First-principles data

According to r2SCAN with a full core hole, an O atom (of a hydroxyl; neighbours In at 2.18 Å (which has 6 O), In at 2.20 Å (6 O), In at 2.24 Å (6 O); H at 1.022 Å; 1.02 Å from the defect) at interstitial H (charge +1; as a hydroxyl; nearest metals In at 2.4 Å, In at 2.4 Å, In at 2.8 Å, In at 2.9 Å and In at 2.9 Å) in amorphous oxide of In and Ga in the atomic ratio 3:1 (broadening = 1 eV, energy calibrated to expt. ZnO peak) (remark: not checked against measurements; a learned potential made the glass) has a σ_peak (O K-edge absorption, 1st of 2 peaks) of 0.80 Mb and an O K-edge absorption cross section at the 2nd of 2 peaks of 1.46 Mb. According to r2SCAN with half a core hole, an O atom (neighbours Ga at 1.86 Å (which has 4 O), Zn at 2.05 Å (4 O), In at 2.18 Å (6 O), In at 2.36 Å (6 O); 2.58 Å from the defect) at an O vacancy (charge 0; the missing O was bonded to 1 In, 2 Ga and 1 Zn; nearest metals In at 1.2 Å, Ga at 1.7 Å, Ga at 2.3 Å, Zn at 2.6 Å and In at 3.6 Å) in amorphous InGaZnO4 (cooled at 270 K/ps) (1 eV broadening, energy scale calibrated to ZnO's measured peak) (remark: not checked against measurements; a learned potential made the glass) has a σ_peak (O K-edge absorption, 1st of 3 peaks) of 1.56 Mb, an O K-edge absorption cross section at the 2nd of 3 peaks of 0.93 Mb and a photoabsorption cross-section σ at the 3rd of 3 O K-edge peaks of 0.92 Mb. According to LAK with a full core hole on r2SCAN geometries, an O atom (neighbours Ga at 1.87 Å (which has 4 O), Zn at 1.96 Å (4 O), Zn at 2.04 Å (5 O), Zn at 2.08 Å (4 O)) in amorphous In-Ga-Zn oxide (In:Ga:Zn = 5:1:3) (defect-free, quenched sample 5, 1 eV broadening, energy scale calibrated to ZnO's measured peak) (remark: not checked against measurements; a learned potential made the glass) has a σ_peak (O K-edge absorption, 1st of 2 peaks) of 1.61 Mb and an O K-edge absorption cross section at the 2nd of 2 peaks of 0.43 Mb. According to r2SCAN with half a core hole, an O atom (of a hydroxyl; neighbours In at 2.13 Å (which has 5 O), Zn at 2.25 Å (4 O), In at 2.28 Å (6 O); H at 1.018 Å; 1.02 Å from the defect) at interstitial H (charge +1; as a hydroxyl; nearest metals In at 2.5 Å, In at 2.6 Å, Zn at 2.7 Å, In at 2.8 Å and Zn at 2.9 Å) in amorphous oxide of In and Zn in the atomic ratio 2:1 (broadening = 1 eV, energy calibrated to expt. ZnO peak) (remark: not checked against measurements; a learned potential made the glass) has a σ_peak (O K-edge absorption, 1st of 2 peaks) of 0.85 Mb and an O K-edge absorption cross section at the 2nd of 2 peaks of 1.34 Mb. According to r2SCAN with a full core hole, an O atom (neighbours Ga at 1.88 Å (which has 5 O), Ga at 1.89 Å (4 O), Zn at 1.95 Å (5 O), Zn at 2.47 Å (5 O)) in amorphous oxide of Ga and Zn in the atomic ratio 1:1 (defect-free, melt-quenched sample 7, broadened by 1 eV, energy scale aligned to the experimental peak of ZnO) (remark: not checked against measurements; a learned potential made the glass) has a σ_peak (O K-edge absorption, 1st of 3 peaks) of 1.09 Mb, an O K-edge absorption cross section at the 2nd of 3 peaks of 0.63 Mb and a photoabsorption cross-section σ at the 3rd of 3 O K-edge peaks of 0.85 Mb. At the LAK with a full core hole on r2SCAN geometries level, an O atom (of a hydroxyl; neighbours Ga at 1.87 Å (which has 4 O), Ga at 1.94 Å (5 O); H at 0.990 Å; 0.99 Å from the defect) at interstitial H (charge +1; as a hydroxyl; nearest metals Zn at 2.3 Å, Ga at 2.4 Å, Zn at 2.5 Å, Ga at 2.6 Å and Zn at 3.1 Å) in amorphous indium gallium zinc oxide with an atomic ratio of In:Ga:Zn = 1:1:4 (broadening = 1 eV, energy calibrated to expt. ZnO peak) (remark: not checked against measurements; a learned potential made the glass; includes a lasting rearrangement of the glass) shows a σ_peak (O K-edge absorption, 1st of 2 peaks) of 1.04 Mb and an O K-edge absorption cross section at the 2nd of 2 peaks of 1.25 Mb. At the r2SCAN with half a core hole level, an O atom (neighbours Ga at 1.84 Å (which has 5 O), Ga at 1.93 Å (6 O), Zn at 2.05 Å (4 O), Zn at 2.11 Å (4 O)) in amorphous oxide of Ga and Zn in the atomic ratio 1:2 (defect-free, melt-quenched sample 5, broadened by 1 eV, energy scale aligned to the experimental peak of ZnO) (remark: not checked against measurements; a learned potential made the glass) shows a σ_peak (O K-edge absorption, 1st of 4 peaks) of 1.30 Mb, an O K-edge absorption cross section at the 2nd of 4 peaks of 0.73 Mb, a photoabsorption cross-section σ at the 3rd of 4 O K-edge peaks of 0.77 Mb and an O K-edge absorption cross section at the 4th of 4 peaks of 0.67 Mb. According to r2SCAN with half a core hole, an O atom (neighbours Zn at 1.93 Å (which has 4 O), In at 2.05 Å (5 O), In at 2.13 Å (6 O); 3.23 Å from the defect) at an O vacancy (charge +2; the missing O was bonded to 3 Zn; nearest metals Zn at 2.1 Å, Zn at 2.2 Å, Zn at 2.8 Å, Zn at 2.8 Å and Zn at 3.2 Å) in amorphous oxide of In and Zn in the atomic ratio 1:2 (broadening = 1 eV, energy calibrated to expt. ZnO peak) (remark: not checked against measurements; a learned potential made the glass) has a σ_peak (O K-edge absorption, 1st of 4 peaks) of 0.69 Mb, an O K-edge absorption cross section at the 2nd of 4 peaks of 0.70 Mb, a photoabsorption cross-section σ at the 3rd of 4 O K-edge peaks of 1.12 Mb and an O K-edge absorption cross section at the 4th of 4 peaks of 0.57 Mb. At the r2SCAN with a full core hole level, an O atom (neighbours Zn at 2.00 Å (which has 5 O), Zn at 2.02 Å (5 O), In at 2.14 Å (6 O), In at 2.21 Å (6 O)) in amorphous In-Ga-Zn oxide (In:Ga:Zn = 2:3:1) (defect-free, quenched sample 5, 1 eV broadening, energy scale calibrated to ZnO's measured peak) (remark: not checked against measurements; a learned potential made the glass) shows a σ_peak (O K-edge absorption, 1st of 3 peaks) of 0.73 Mb, an O K-edge absorption cross section at the 2nd of 3 peaks of 0.89 Mb and a photoabsorption cross-section σ at the 3rd of 3 O K-edge peaks of 0.60 Mb. At the LAK with a full core hole on r2SCAN geometries level, an O atom (neighbours Zn at 2.05 Å (which has 4 O), In at 2.14 Å (6 O), In at 2.15 Å (5 O), In at 2.18 Å (6 O)) in amorphous indium gallium zinc oxide with an atomic ratio of In:Ga:Zn = 2:2:1 (defect-free, melt-quenched sample 8, broadened by 1 eV, energy scale aligned to the experimental peak of ZnO) (remark: not checked against measurements; a learned potential made the glass) shows a σ_peak (O K-edge absorption, 1st of 2 peaks) of 0.85 Mb and an O K-edge absorption cross section at the 2nd of 2 peaks of 0.95 Mb. According to r2SCAN with a full core hole, an O atom (neighbours Zn at 1.93 Å (which has 4 O), Zn at 2.11 Å (4 O), In at 2.18 Å (5 O), In at 2.33 Å (5 O); 2.49 Å from the defect) at an O vacancy (charge +2; the missing O was bonded to 1 In and 3 Zn; nearest metals Zn at 2.2 Å, In at 2.3 Å, Zn at 2.5 Å, Zn at 2.5 Å and Zn at 3.4 Å) in amorphous indium gallium zinc oxide with an atomic ratio of In:Ga:Zn = 3:1:2 (broadening = 1 eV, energy calibrated to expt. ZnO peak) (remark: not checked against measurements; a learned potential made the glass) has a σ_peak (O K-edge absorption, 1st of 5 peaks) of 0.85 Mb, an O K-edge absorption cross section at the 2nd of 5 peaks of 0.87 Mb, a photoabsorption cross-section σ at the 3rd of 5 O K-edge peaks of 0.85 Mb, an O K-edge absorption cross section at the 4th of 5 peaks of 0.54 Mb and an O K-edge absorption cross section at the 5th of 5 peaks of 0.48 Mb. According to r2SCAN with a full core hole, an O atom (of a hydroxyl; neighbours Zn at 1.99 Å (which has 4 O), Ga at 2.05 Å (6 O), Zn at 2.08 Å (5 O); H at 0.969 Å; 0.97 Å from the defect) at interstitial H (charge +1; as a hydroxyl; nearest metals Zn at 2.3 Å, Ga at 2.5 Å, Zn at 2.5 Å, In at 2.7 Å and Ga at 2.9 Å) in amorphous indium gallium zinc oxide with an atomic ratio of In:Ga:Zn = 2:1:2 (broadening = 1 eV, energy calibrated to expt. ZnO peak) (remark: not checked against measurements; a learned potential made the glass) has a σ_peak (O K-edge absorption, 1st of 4 peaks) of 1.18 Mb, an O K-edge absorption cross section at the 2nd of 4 peaks of 0.84 Mb, a photoabsorption cross-section σ at the 3rd of 4 O K-edge peaks of 0.57 Mb and an O K-edge absorption cross section at the 4th of 4 peaks of 0.51 Mb. According to r2SCAN with half a core hole, an O atom (neighbours Ga at 1.86 Å (which has 4 O), Zn at 1.97 Å (4 O), In at 2.15 Å (5 O), Zn at 2.31 Å (5 O)) in amorphous indium gallium zinc oxide with an atomic ratio of In:Ga:Zn = 1:1:2 (defect-free, melt-quenched sample 5, broadened by 1 eV, energy scale aligned to the experimental peak of ZnO) (remark: not checked against measurements; a learned potential made the glass) has a σ_peak (O K-edge absorption, 1st of 2 peaks) of 0.97 Mb and an O K-edge absorption cross section at the 2nd of 2 peaks of 1.12 Mb. According to LAK with a full core hole on r2SCAN geometries, an O atom (neighbours In at 2.02 Å (which has 4 O), In at 2.12 Å (6 O), In at 2.18 Å (6 O)) in amorphous oxide of In and Zn in the atomic ratio 5:1 (defect-free, melt-quenched sample 1, broadened by 1 eV, energy scale aligned to the experimental peak of ZnO) (remark: not checked against measurements; a learned potential made the glass) has a σ_peak (O K-edge absorption, 1st of 2 peaks) of 0.85 Mb and an O K-edge absorption cross section at the 2nd of 2 peaks of 0.77 Mb. According to r2SCAN with a full core hole, an O atom (neighbours Ga at 1.88 Å (which has 4 O), Ga at 1.91 Å (5 O), In at 2.16 Å (5 O)) in amorphous oxide of In and Ga in the atomic ratio 1:1 (defect-free, melt-quenched sample 5, broadened by 1 eV, energy scale aligned to the experimental peak of ZnO) (remark: not checked against measurements; a learned potential made the glass) has a σ_peak (O K-edge absorption, 1st of 3 peaks) of 1.15 Mb, an O K-edge absorption cross section at the 2nd of 3 peaks of 0.63 Mb and a photoabsorption cross-section σ at the 3rd of 3 O K-edge peaks of 0.57 Mb. At the LAK with a full core hole on r2SCAN geometries level, an O atom (neighbours Ga at 1.86 Å (which has 4 O), Ga at 1.92 Å (5 O), In at 2.12 Å (5 O); 3.59 Å from the defect) at an O vacancy (charge 0; the missing O was bonded to 1 In and 2 Ga; nearest metals Ga at 1.5 Å, In at 1.8 Å, Ga at 2.3 Å, Ga at 3.2 Å and Ga at 3.4 Å) in amorphous In-Ga oxide (In:Ga = 1:5) (1 eV broadening, energy scale calibrated to ZnO's measured peak) (remark: not checked against measurements; a learned potential made the glass) shows a σ_peak (O K-edge absorption, 1st of 3 peaks) of 0.90 Mb, an O K-edge absorption cross section at the 2nd of 3 peaks of 0.93 Mb and a photoabsorption cross-section σ at the 3rd of 3 O K-edge peaks of 0.44 Mb. At the r2SCAN with half a core hole level, an O atom (of a hydroxyl; neighbours Ga at 1.89 Å (which has 5 O), Zn at 2.00 Å (4 O); H at 0.976 Å; 0.98 Å from the defect) at interstitial H (charge +1; as a hydroxyl; nearest metals Ga at 2.4 Å, Zn at 2.6 Å, Ga at 2.7 Å, Ga at 3.3 Å and In at 3.4 Å) in amorphous indium gallium zinc oxide with an atomic ratio of In:Ga:Zn = 1:2:1 (broadening = 1 eV, energy calibrated to expt. ZnO peak) (remark: not checked against measurements; a learned potential made the glass) shows an oxygen K-shell absorption cross-section σ at the spectrum's only peak of 1.99 Mb. At the r2SCAN with half a core hole level, an O atom (neighbours Ga at 1.85 Å (which has 4 O), Ga at 1.94 Å (5 O), Ga at 1.99 Å (4 O), Ga at 2.25 Å (5 O)) in amorphous oxide of Ga and Zn in the atomic ratio 2:1 (defect-free, melt-quenched sample 4, broadened by 1 eV, energy scale aligned to the experimental peak of ZnO) (remark: not checked against measurements; a learned potential made the glass) shows a σ_peak (O K-edge absorption, 1st of 4 peaks) of 1.24 Mb, an O K-edge absorption cross section at the 2nd of 4 peaks of 1.02 Mb, a photoabsorption cross-section σ at the 3rd of 4 O K-edge peaks of 1.15 Mb and an O K-edge absorption cross section at the 4th of 4 peaks of 0.46 Mb. At the LAK with a full core hole on r2SCAN geometries level, an O atom (neighbours Zn at 1.93 Å (which has 4 O), In at 2.06 Å (5 O), In at 2.19 Å (6 O), In at 2.52 Å (5 O)) in amorphous oxide of In and Zn in the atomic ratio 1:1 (defect-free, quenched sample 6, rearranged to a lower-energy structure, broadened by 1 eV, energy axis aligned to the experimental ZnO peak) (remark: not checked against measurements; a learned potential made the glass) shows a σ_peak (O K-edge absorption, 1st of 4 peaks) of 0.75 Mb, an O K-edge absorption cross section at the 2nd of 4 peaks of 0.82 Mb, a photoabsorption cross-section σ at the 3rd of 4 O K-edge peaks of 0.59 Mb and an O K-edge absorption cross section at the 4th of 4 peaks of 0.35 Mb. According to LAK with a full core hole on r2SCAN geometries, an O atom (neighbours Zn at 1.95 Å (which has 4 O), Zn at 2.04 Å (4 O), In at 2.13 Å (6 O), In at 2.32 Å (6 O)) in amorphous In-Ga-Zn oxide (In:Ga:Zn = 4:2:3) (defect-free, quenched sample 5, 1 eV broadening, energy scale calibrated to ZnO's measured peak) (remark: not checked against measurements; a learned potential made the glass) has a σ_peak (O K-edge absorption, 1st of 2 peaks) of 1.10 Mb and an O K-edge absorption cross section at the 2nd of 2 peaks of 0.58 Mb. According to r2SCAN with a full core hole, an O atom (neighbours Zn at 1.91 Å (which has 4 O), Zn at 1.97 Å (4 O), Zn at 2.02 Å (4 O), In at 2.25 Å (6 O)) in amorphous oxide of In and Zn in the atomic ratio 1:5 (defect-free, melt-quenched sample 1, broadened by 1 eV, energy scale aligned to the experimental peak of ZnO) (remark: not checked against measurements; a learned potential made the glass) has a σ_peak (O K-edge absorption, 1st of 2 peaks) of 1.10 Mb and an O K-edge absorption cross section at the 2nd of 2 peaks of 0.59 Mb. At the r2SCAN with a full core hole level, an O atom (neighbours Ga at 1.83 Å (which has 4 O), Ga at 1.84 Å (5 O), Zn at 2.03 Å (5 O)) in amorphous oxide of Ga and Zn in the atomic ratio 5:1 (defect-free, quenched sample 4, rearranged to a lower-energy structure, broadened by 1 eV, energy axis aligned to the experimental ZnO peak) (remark: not checked against measurements; a learned potential made the glass) shows a σ_peak (O K-edge absorption, 1st of 3 peaks) of 1.27 Mb, an O K-edge absorption cross section at the 2nd of 3 peaks of 0.89 Mb and a photoabsorption cross-section σ at the 3rd of 3 O K-edge peaks of 0.95 Mb.